First-principles data

| crystal | space group | system | theory | result |
|---|---|---|---|---|
| CoSiTa | Pnma, #62 | partner: Cu(111) | r2SCAN+rVV10 | r2SCAN+rVV10 work of adhesion Wad with Cu(111) 3.78 J/m2 |
| C4Ga2Nb9Zn3 | P-6m2, #187 | partner: Cu(111) | r2SCAN+rVV10 | r2SCAN+rVV10 work of adhesion Wad with Cu(111) 4.20 J/m2 |
| C3Ga3Hf4Lu2 | Cmcm, #63 | partner: Cu(111) | r2SCAN+rVV10 | r2SCAN+rVV10 work of adhesion Wad with Cu(111) 3.86 J/m2; adhesion-to-cohesion ratio for contact with copper (111) at the r²SCAN-rVV10 level 1.04 |
| SiTi2 | I4/mcm, #140 | partner: Cu(111) | r2SCAN+rVV10 | r2SCAN+rVV10 work of adhesion Wad with Cu(111) 4.02 J/m2; adhesion-to-cohesion ratio for contact with copper (111) at the r²SCAN-rVV10 level 1.08 |
| Hf5ZnB8 | Pmma | - | r2SCAN+rVV10 | r2SCAN+rVV10 work of adhesion Wad with Cu(111) 3.44 J/m2; adhesion-to-cohesion ratio for contact with copper (111) at the r²SCAN-rVV10 level 0.92 |
| Be3Hf2Pt | P63/mmc, #194 | partner: Cu(111) | r2SCAN+rVV10 | r2SCAN+rVV10 work of adhesion Wad with Cu(111) 4.22 J/m2; adhesion-to-cohesion ratio for contact with copper (111) at the r²SCAN-rVV10 level 1.13 |